Calculated properties

formula, functional, remark, result, measured
C2/m CuAl(001) on F-43m LiAlGe(110), r2SCAN+rVV10 with HSE06 band edges, this method failed a lab check: a barrier's change between two metals on one substrate, n-type barrier height 0.0608 eV; p-type barrier height 0.264 eV, -
rhombohedral Bi(0001)/anti-Ruddlesden-Popper Ca4P2O(101) contact, r2SCAN+rVV10 with HSE06 band edges, this method failed a lab check: a barrier's change between two metals on one substrate, n-type barrier height 1.11 eV; p-type barrier height 0.927 eV, -
Ni(111) deposited on CaF2(111) (fluorite type), r2SCAN+rVV10 with HSE06 band edges, -, n-type barrier height 3.59 eV, -
fcc Al(110)/tetragonal CuInS2(110) contact, r2SCAN+rVV10 with HSE06 band edges, this method failed a lab check: a barrier's change between two metals on one substrate, n-type barrier height 0.413 eV; p-type barrier height 0.775 eV, -
Fd-3m SrPd2(110) on F-43m SiC(110), r2SCAN+rVV10 with HSE06 band edges, this method failed a lab check: a barrier's change between two metals on one substrate, n-type barrier height 0.824 eV; p-type barrier height 1.40 eV, -
interface between a-Ti0.7Sr0.3O1.7 and 4H-SiC, r2SCAN with hybrid band edges, a learned potential made the glass; this method failed a lab check: barrier for electrons, "conduction band offset (CBO, barrier for electrons) -0.272 eV", -
"Fm-3m Ag(111) on I4/mmm Ca2ZnN2(110), fit 2", r2SCAN+rVV10 with HSE06 band edges, this method failed a lab check: a barrier's change between two metals on one substrate, n-type barrier height 0.378 eV; p-type barrier height 1.22 eV, -
"hexagonal Zr(0001)/aragonite-type LaBO3(011) contact, coincidence cell 2", r2SCAN+rVV10 with HSE06 band edges, this method failed a lab check: a barrier's change between two metals on one substrate, n-type barrier height 1.65 eV; p-type barrier height 5.09 eV, -
ZrSi2-type HfGe2(010)/rock-salt CdO(100) contact, r2SCAN+rVV10 with HSE06 band edges, this method failed a lab check: a barrier's change between two metals on one substrate, n-type barrier height -1.06 eV; p-type barrier height 1.94 eV, -
bcc Ta(110)/spinel Mg2GeO4(110) contact, r2SCAN+rVV10 with HSE06 band edges, this method failed a lab check: a barrier's change between two metals on one substrate, n-type barrier height 1.15 eV; p-type barrier height 4.10 eV, -
ML arsenene supported on Mo(110), r2SCAN+rVV10 with HSE06 band edges, "this method failed a lab check: a barrier's change between two contacts, against spectra", n-type barrier height 0.812 eV; p-type barrier height 1.29 eV, -
bcc Cr(100)/tetragonal Ag2BaGeS4(001) contact, r2SCAN+rVV10 with HSE06 band edges, this method failed a lab check: a barrier's change between two metals on one substrate, n-type barrier height 1.47 eV; p-type barrier height 0.159 eV, -
β-Mo2N(100)/cubic SrO(100) contact, r2SCAN+rVV10 with HSE06 band edges, this method failed a lab check: a barrier's change between two metals on one substrate, n-type barrier height 1.72 eV; p-type barrier height 3.05 eV, -
1T'-MoTe2(001)/rhombohedral NaHoS2(0001) contact, r2SCAN+rVV10 with HSE06 band edges, this method failed a lab check: a barrier's change between two metals on one substrate; 4f levels left out, n-type barrier height 2.83 eV; p-type barrier height 0.281 eV, -
"fcc Au(100)/cubic CsAu(110) contact, coincidence cell 2", r2SCAN+rVV10 with HSE06 band edges, this method failed a lab check: a barrier's change between two metals on one substrate, n-type barrier height 0.0584 eV; p-type barrier height 1.01 eV, -
Ni(111) on ZrO2(101) (tetragonal zirconia structure), r2SCAN+rVV10 with HSE06 band edges, -, n-type barrier height 1.93 eV, "Ni on ZrO2: Schottky barrier for electrons 3.2 eV (ALD film on (100) Si, internal photoemission)"
trigonal Zr5Te6(10-10)/β-YSF(0001) contact, r2SCAN+rVV10 with HSE06 band edges, this method failed a lab check: a barrier's change between two metals on one substrate, n-type barrier height 0.276 eV; p-type barrier height 3.26 eV, -
Co(0001) deposited on LaAlO3(10−14) (rhombohedral perovskite type), r2SCAN+rVV10 with HSE06 band edges, -, n-type barrier height 1.49 eV, -
ZnTe(001)–ScSi interface, r2SCAN with HSE06 band edges, this method failed a lab check: a barrier's change between two contacts on one III–V crystal; this method failed a lab check: a barrier's change between two nitrides or other such compounds on Si or Ge, n-type barrier height 0.950 eV; p-type barrier height 1.01 eV, -
Fm-3m Ag(100) on I41/a BaMoO4(001), r2SCAN+rVV10 with HSE06 band edges, this method failed a lab check: a barrier's change between two metals on one substrate, n-type barrier height 1.10 eV; p-type barrier height 4.42 eV, -
rhombohedral Ni3Se2(01-12)/cubic BAs(110) contact, r2SCAN+rVV10 with HSE06 band edges, this method failed a lab check: a barrier's change between two metals on one substrate, n-type barrier height 1.33 eV; p-type barrier height 0.425 eV, -
cubic Sc3InN(100)/orthorhombic ScAlN2(010) [wurtzite (10-10)] contact, r2SCAN+rVV10 with HSE06 band edges, this method failed a lab check: a barrier's change between two metals on one substrate, n-type barrier height 1.35 eV; p-type barrier height 2.86 eV, -
cubic MgAg(100)/orthorhombic MgSiN2(100) contact, r2SCAN+rVV10 with HSE06 band edges, this method failed a lab check: a barrier's change between two metals on one substrate, n-type barrier height 2.70 eV; p-type barrier height 2.88 eV, -
hexagonal Mg(0001)/cubic Na2Se(111) contact, r2SCAN+rVV10 with HSE06 band edges, this method failed a lab check: a barrier's change between two metals on one substrate, n-type barrier height 1.02 eV; p-type barrier height 1.93 eV, -